Q: What does GFN1-xTB (tight binding) give for WPd7 (space group I4/mmm)?
A: The cell volume per atom is 15.8 Å³ per atom.

Q: What does r2SCAN give for SrAu3Ge (space group P4/nmm)?
A: The enthalpy of formation is -0.56 eV atom⁻¹.